DFT results

## Al2CS (space group C222)
r²SCAN results
calculated band gap: 1.68 eV

## SrCu2SiSe4 (space group I222)
r2SCANh results
calculated band gap: 1.32 eV